1. α-cristobalite SiO2(101) surface with 4.9 single silanol groups per nm², O atom (in C9H24HfN3O3; bonded to H and O) of the adsorbed product of the step O-Hf(NEtMe)3* + O3 → O-Hf(NEtMe)2(NMeCHMe-OOOH)* (earlier: Hf(NEtMe)4 binds at O-H and loses NEtMe as HNEtMe), coverage 0.61 per nm²: r²SCAN ΔSCF on r²SCAN+rVV10 geometries (remark: not checked against measurements; the product may have lower forms) initial-state O 1s CLS vs O bonded to O in O3(g) -0.50 eV
2. Al2O3 on Al0.25Ga0.75N(0001), O atom (bonded to 3 Al at 1.78 to 1.93 Å; 3.0 Å from the defect's centre; 5.3 Å into the amorphous Al2O3 from the interface at the Ga face (0001) of Al0.25Ga0.75N) at an O vacancy (charge +1; spin moment 1 μB; 4.8 Å into the amorphous Al2O3 from the interface at the Ga face (0001) of Al0.25Ga0.75N) in a stack: PBEsol ΔSCF on HSE06 geometries (remark: atoms' shifts narrowly missed their lab check; one small model of the interface; the glass has partly ordered; atoms move off their sites) O 1s initial-state shift with respect to the average binding energy in the interior of the amorphous Al2O3 without the defect 0.61 eV, final-state term in ΔEB(O 1s), taking the interior mean of the defect-free amorphous Al2O3 as zero -0.06 eV